Computed values

At the r2SCAN meta-GGA level, La6Mg23Bi (Fm-3m) (remark: metallic, and in good metals electrons carry most of the heat) shows a bulk over shear modulus of 1.71, a longitudinal sound speed of 4.59 km/s, a transverse sound speed of 2.63 km/s, a mean sound speed of 2.92 km/s, a Debye temperature of 291 K and a minimum lattice thermal conductivity of 0.61 W/(m K). At the r2SCAN meta-GGA level, orthorhombic LaAu₂Zn (No. 63) shows a field gradient Vzz (La) of -2.56 ×10²¹ V/m², a field gradient's asymmetry (La) of 0.45, a quadrupole coupling size (La) of 12.8 MHz, a highest NQR line (La) of 2.68 MHz, a field gradient Vzz (Zn) of 3.84 ×10²¹ V/m² and a field gradient's asymmetry (Zn) of 0.20.